{"compound": "W_Ga with added H near the a-HfO2/a-InGa3Zn2O8 interface", "system": "4.0 Å into the amorphous InGa3Zn2O8 from interface 1", "method": "HSE06", "remark": "one site in one model; shallow levels aren't counted; includes a wider rearrangement of the stack", "stable charge state q for any E_F in the a-InGa3Zn2O8 gap [e]": 4}
{"compound": "V_O + H near the interface of a-Al2O3 on a-InGa3Zn2O8", "system": "0.8 Å into the amorphous InGa3Zn2O8 from interface 2", "method": "HISS", "remark": "one site in one model; shallow levels aren't counted; the passivant doesn't stay bonded at the defect; includes a wider rearrangement of the stack", "stable charge state q for any E_F in the a-InGa3Zn2O8 gap [e]": 3}